DFT results

Compound	Symmetry	Theory	Remark	Elastic tensor component C44 [GPa]	ν_VRH	Polycrystalline longitudinal sound velocity [km s⁻¹]	Transverse wave speed c_T in a polycrystalline solid [km s⁻¹]	θ_D from elastic constants [K]
rhombohedral zinc orthotellurate	R3, rhombohedral	SevenNet-l3i5 (machine-learned potential)	-	24.00	0.384	5.503	2.391	358.8
tetragonal MnFePd2	P4/mmm, tetragonal	PET-OMat-S (machine-learned potential)	not the ground state	79.54	0.331	4.498	2.261	310.3